Computed values

Q: What does LAK on r2SCAN geometries give for a Zn atom (neighbours O at 1.86 and 1.89 Å; nearest metal Zn at 2.65 Å; 2.22 Å from the defect) with the most spin in its sphere at an O vacancy holding one H (charge 0; as H on metal; the missing O was bonded to 1 In and 3 Zn; nearest metals Zn at 2.0 Å, Zn at 2.2 Å, Zn at 2.3 Å, In at 2.4 Å and Zn at 2.7 Å) in amorphous In-Zn oxide (In:Zn = 1:2) (remark: not checked against measurements; a learned potential made the glass; it may ionize in a larger cell; the isotropic part lacks core polarization; this form is never the stable one in HSE06)?
A: The isotropic part of the ⁶⁷Zn hyperfine interaction is 285 MHz, the principal ⁶⁷Zn hyperfine coupling constant of smallest magnitude is 271 MHz, the intermediate-magnitude principal component of the zinc-67 hyperfine interaction is 278 MHz and the ⁶⁷Zn hyperfine coupling A_zz (largest-magnitude principal value) is 305 MHz.

Q: What does rev-vdW-DF2 give for the dissociation of adsorbed NH3 into adsorbed NH2 and H on Mo(110) with 1.7 preadsorbed Cp ligands per nm² (periodic surface cell of 1.75 square nanometres) (remark: this method missed its lab check on clean surfaces' barriers)?
A: The transition-state energy relative to the adsorbed reactant is 0.76 eV and the reverse E_a relative to isolated adsorbed products is 1.68 eV.

Q: What does one-shot HSE06 on r2SCAN+rVV10 orbitals and geometries give for a free-standing (001) film of 4 cation layers cut from θ (C2/m) Al2O3 (indexed on a 11.8 × 2.9 × 5.6 Å cell, bare) (remark: not checked against measurements)?
A: The energy of the crystal that it was cut from relative to the bulk α (corundum, R-3c) phase is 45.1 meV per cation.

Q: What does transition-state theory on optB88-vdW//r2SCAN+rVV10 give for bis(ethylcyclopentadienyl)ruthenium adsorbed on a full inhibitor layer of trimethoxy(propyl)silane (bound by Si(nPr)(OMe)3 + H* → SiC5H13O2* + CH4O; 2.3 per nm²), less one molecule per cell, on hydroxylated monoclinic ZrO2(-111), with 4.5 bridging OH per nm² (1.33 nm² cell) (remark: not checked against measurements; with estimated vibrations)?
A: The Arrhenius activation energy E_a,des for desorption of the intact molecule, T = 250 °C is 1.33 eV, the log10 of the molecular desorption rate constant in s⁻¹ at 150 °C is 2.3, the log10 of the molecular desorption rate constant in s⁻¹ at 250 °C is 5.4 and the log10 of the molecular desorption rate constant in s⁻¹ at 350 °C is 7.4.

Q: What does DFT (r2SCAN) give for absorbed moisture (a single H2O, molecular or as two -OH groups) in amorphous indium-gallium-zinc oxide with a metal atom ratio of 1:3:2 (at a site beside a void where it rests at charge 0 as two hydroxyls, with O bonded to Ga at 1.89 Å, Zn at 2.00 Å, Zn at 2.28 Å, and O bonded to Ga at 1.94 Å, Zn at 1.99 Å, Fermi level at the conduction band minimum, against water vapour) (remark: a learned potential made the glass; not checked against measurements, and a related check on crystals missed; without dispersion; one site in one model)?
A: The charged-state formation energy (q = 0) is -1.46 eV.

Task: estimate the DFT-LDA result for Sc-doped antipolar orthorhombic Pbca Hf0.5Zr0.5O2 with 6.25% Sc on the cation sites and 1.56% charge-compensating O vacancies on the O sites (epitaxial constraint: polar phase (111), biaxial strain -3%, orientation of lowest energy for this phase, 1 SQS, Hf15Zr15Sc2O63) (remark: not checked against measurements).
Answer: minimum pseudocubic lattice parameter 4.924 angstrom, intermediate-length cell edge in the pseudocubic setting 4.974 angstrom and maximum pseudocubic lattice parameter 5.124 angstrom

Task: estimate the LAK on r2SCAN geometries result for an In atom (bonded to 5 O and 1 H; to 6 O without the defect; 2.13 Å from the defect) at an O vacancy holding one H (charge +1; as H on metal; the missing O was bonded to 3 In; nearest metals In at 2.1 Å, In at 2.1 Å, In at 2.2 Å, Zn at 2.9 Å and Ga at 3.4 Å) in non-crystalline InGaZnO4 formed by cooling at 3 kelvin per picosecond (remark: such values missed their lab check, which had only other elements; a learned potential made the glass).
Answer: C_Q (e²qQ/h) of ¹¹⁵In 141 MHz

Task: estimate the r2SCAN-D4//PBE0-D3(BJ) result for the gas-phase reaction Li(Me-amd) + H2O → Li(OH) + HMe-amd (Me-amd: N,N'-dimethylacetamidinato) (remark: not checked against measurements; the saddle lies below the separated products; the reactants first form a complex; the barrier from the reactants' complex may be much higher).
Answer: enthalpy of activation at 298 K (one step, relative to separated reactants) -73.7 kJ/mol

Q: What does binary-encounter-Bethe (BEB) theory on Hartree-Fock orbitals with an ωB97M-V threshold give for gaseous GeF3I (name: trifluoroiodogermane) (remark: not checked against measurements)?
A: The total electron-impact ionization cross section at 12 eV is 0.311 Å², the total electron-impact ionization cross section at 15 eV is 1.27 Å², the total electron-impact ionization cross section at 20 eV is 2.90 Å², the total electron-impact ionization cross section at 30 eV is 5.85 Å², the total electron-impact ionization cross section at 50 eV is 8.47 Å² and the total electron-impact ionization cross section at 70 eV is 9.23 Å².

Task: estimate the HSE06 on r2SCAN+rVV10 geometries result for Sc,Ta-codoped polar orthorhombic ZrO2 (Pca2₁) with 6.25% Sc and 6.25% Ta on the cation sites (zero stress, one Zr28Sc2Ta2O64 SQS supercell, coherent switching, oxygen moving across the cation planes, Pbcm pathway) (remark: not checked against measurements).
Answer: polarization reversal barrier 159.2 meV per formula unit

Task: estimate the scalar-relativistic r2SCAN result for an isolated neutral Y–Lu atom pair (Φ = V/V_C, with V_C the bare-nucleus Coulomb repulsion, lowest electronic state found) (remark: not checked against measurements).
Answer: screening function φ(1.4 Å) 0.00134, screening function φ(1.5 Å) 0.000940, screening function φ(1.6 Å) 0.000657, screening function φ(1.8 Å) 0.000314, screening function φ(2 Å) 0.000123 and screening function φ(2.2 Å) 2.83e-05

Q: What does scalar-relativistic ωB97M-V give for an isolated neutral Cs–Pb atom pair (lowest electronic state found, classical scattering, repulsive part of the potential, vs. center-of-mass energy) (remark: not checked against measurements)?
A: The momentum-transfer cross section at 100 eV is 6.55 Å², the momentum-transfer cross section at 300 eV is 4.16 Å², the momentum-transfer cross section at 1000 eV is 2.39 Å² and the momentum-transfer cross section at 3000 eV is 1.33 Å².

Task: estimate the transition-state theory on rev-vdW-DF2//r2SCAN+rVV10 (no better than guessing on published processes) result for the initial uptake of pentakis(dimethylamido)tantalum with no inhibitor on bare Ru(0001) versus amorphous SiO2 with 4.1 OH per nm² (precursor at 10 Pa) (remark: this method missed its lab check on sticking probabilities; first steps on ideal surfaces, not a film's selectivity; one patch of a glass that a learned potential made; the slab has a lower form; this approach missed its lab check on selectivity; uptake on Ru(0001) may be too high).
Answer: log10 of the ratio of the uptake rate on Ru(0001) to that on SiO2 at 150 °C 0.0, log10 of the ratio of the uptake rate on Ru(0001) to that on SiO2 at 250 °C 0.0 and log10 of the ratio of the uptake rate on Ru(0001) to that on SiO2 at 350 °C 0.0

Q: What does transition-state theory on optB88-vdW//r2SCAN+rVV10 give for the reaction O-H* + RuCpEt(CO)2 → O-RuEt(CO)2* + CpH (RuCpEt(CO)2 = dicarbonyl(cyclopentadienyl)(ethyl)ruthenium) at a full inhibitor layer of (dimethylamino)trimethylsilane (bound by SiMe3(NMe2) + H* → SiC3H9* + C2H7N; 2.8 per nm²), less one molecule per cell, on a-SiO2 (4.1 OH/nm²) (1.45 nm² supercell, gas pressure 10 Pa) (remark: not checked against measurements; one patch of a glass that a learned potential made; the slab has a lower form; with estimated vibrations)?
A: The Arrhenius parameter E_a for the rate constant from the adsorbed state at 250 °C is 1.61 eV, the log10 of the first-order rate constant for reaction of the adsorbed species, in s⁻¹, at 250 °C is -2.9, the base-10 logarithm of the reverse rate coefficient in s⁻¹ at 250 °C is 9.0, the E_a for desorption of the gaseous product (Arrhenius, 250 °C) is 0.92 eV, the decadic logarithm of the rate constant for release of the gaseous product from the surface in s⁻¹ at 250 °C is 7.7 and the log10 of the reactive sticking probability at 250 °C is -14.2.

Q: What does ωB97M-V//ωB97X-D3(BJ) give for the gas-phase ligand exchange Rh(cod)Cp + AlCl3 → Rh(cod)Cl + AlCpCl2 (cod: 1,5-cyclooctadiene) (remark: not checked against measurements)?
A: The reaction enthalpy ΔH_r (298 K) is 131.1 kJ/mol, the ΔG of reaction at 100 °C and 1 bar is 119.1 kJ/mol, the ΔG of reaction at 200 °C and 1 bar is 116.0 kJ/mol, the ΔG of reaction at 300 °C and 1 bar is 112.8 kJ/mol and the ΔG of reaction at 400 °C and 1 bar is 109.7 kJ/mol.

Task: estimate the LAK on r2SCAN geometries result for an O atom (bonded to 1 In, 1 Ga and 2 Zn at 1.93 to 2.13 Å) in amorphous oxide with a metal composition of In:Ga:Zn = 2:1:2 (quenched structure 2, no defects) (remark: such values missed their lab check; a learned potential made the glass).
Answer: ¹⁷O quadrupolar coupling constant C_Q 0.93 MHz